1. orthorhombic ordered PdGe0.5Si0.5 (100) surface in Pmn2_1, 3.5 Å thin film: GGA-PBEsol surface energy 1.36 J/m2
2. cubic ordered Nb3Al0.5In0.5 in Pm-3: GGA-PBE density of states within about 0.4 eV of the Fermi level 1.289 states/eV per atom
3. triclinic Sn2SiGeSe8 in P-1: GGA-PBEsol formation energy -0.15 eV/atom
4. CaEu in P-6m2, (11-20) surface, 11.7 Å film: GGA-PBE (remark: doubtful) density of states within about 0.2 eV of the Fermi level 1.581 states/eV per atom, spin polarisation near the Fermi level 33.97 %
5. tetragonal CoIrYSi2 (100) surface in I-4m2, 6.0 Å thin film: GGA-PBE work function 4.27 eV
6. trigonal ordered Cd0.5Zn0.5S (11-20) surface in P3m1, 7.9 Å thin film: GGA-PBEsol ionization potential 6.13 eV
7. orthorhombic SnSiGe2O8 in Imm2: TPSS formation energy -1.91 eV/atom
8. orthorhombic VWS4 in Amm2, biaxially strained by -3% in the (10-10) plane: PBE+D3(BJ) density of states within about 0.4 eV of the Fermi level 0.330 states/eV per atom, spin polarisation near the Fermi level -15.72 %, largest spin moment on one atom 0.472 μB